Computed values

hexagonal BaLu2Zr (P-6m2, no. 187) / DFT-PBEsol / electronic density of states near the Fermi level (within about 0.2 eV) 1.190 states/eV per atom / avg. Fermi velocity v_F 2.563 10⁵ m/s
tetragonal Pb2RuTaO6 (P4/mmm, no. 123), +2% [001] uniaxial strain, lateral dimensions fixed / DFT (LDA) / electronic density of states near the Fermi level (within about 0.2 eV) 0.353 states/eV per atom / spin polarisation in the vicinity of the Fermi level -24.27 % / maximum atom-resolved spin moment 0.599 Bohr magnetons